Calculated properties

Calculations on the dication [Ti(C₅H₇O₂)(H₂O)₄]²⁺ in water (octahedral, doublet, ligand bound by 2 carbonyl O; ligand, in any protonation state: acetylacetonate) with B3LYP-D4/C-PCM with 12 explicit outer waters yield a mean bond length from Ti to the ligand's carbonyl O of 1.996 Å, a mean bond length from Ti to water of 2.078 Å, a number of hydrogen bonds donated to the outer waters of 8 and a number of hydrogen bonds accepted from the outer waters of 2.